{"compound": "YNi2Cu4", "space_group": "No. 139", "method": "r²SCAN", "mean Bader charge on yttrium atoms [e]": 1.69, "mean Bader charge on nickel atoms [e]": -0.21, "mean Bader charge on copper atoms [e]": -0.32}
{"compound": "SrCrF4", "space_group": "C2/c", "method": "HSE06", "largest sphere-integrated Cr moment magnitude [Bohr magnetons]": 3.11}